Calculated properties

VLiPO$_{4}$ [Cmcm, no. 63], T/K = 300 / r2SCAN+U / phonon frequency at which cumulative κ$_{lat}$ reaches 50% of the total: 100 cm^-1 / phonon frequency at which cumulative κ$_{lat}$ reaches 90% of the total: 199 cm^-1
V$_{2}$SrF$_{6}$ [P-31m, no. 162], T/K = 300 / r2SCAN+U / phonon frequency at which cumulative κ$_{lat}$ reaches 50% of the total: 55 cm^-1 / phonon frequency at which cumulative κ$_{lat}$ reaches 90% of the total: 142 cm^-1
Zr$_{2}$La$_{2}$O$_{5}$S$_{2}$ [I4/mmm, no. 139], T/K = 600 / r2SCAN / phonon frequency at which cumulative κ$_{lat}$ reaches 50% of the total: 62 cm^-1 / phonon frequency at which cumulative κ$_{lat}$ reaches 90% of the total: 262 cm^-1
SiSe$_{2}$ [P2$_{1}$/c, no. 14], T/K = 300 / r2SCAN+rVV10 / phonon frequency at which cumulative κ$_{lat}$ reaches 50% of the total: 30 cm^-1 / phonon frequency at which cumulative κ$_{lat}$ reaches 90% of the total: 153 cm^-1
HgLiPS$_{4}$ [I-4, no. 82], T/K = 300 / r2SCAN / phonon frequency at which cumulative κ$_{lat}$ reaches 50% of the total: 20 cm^-1 / phonon frequency at which cumulative κ$_{lat}$ reaches 90% of the total: 113 cm^-1
HoSeF [Pnma], at 600 K / r2SCAN / phonon frequency at which cumulative κ$_{lat}$ reaches 50% of the total: 45 cm^-1 / phonon frequency at which cumulative κ$_{lat}$ reaches 90% of the total: 128 cm^-1
Bi$_{2}$SrO$_{4}$ [C2/m, no. 12], T/K = 300 / r2SCAN+rVV10 / phonon frequency at which cumulative κ$_{lat}$ reaches 50% of the total: 40 cm^-1 / phonon frequency at which cumulative κ$_{lat}$ reaches 90% of the total: 386 cm^-1
Al$_{4}$RaS$_{7}$ [Pmn2$_{1}$, no. 31], T/K = 600 / r2SCAN / phonon frequency at which cumulative κ$_{lat}$ reaches 50% of the total: 83 cm^-1 / phonon frequency at which cumulative κ$_{lat}$ reaches 90% of the total: 347 cm^-1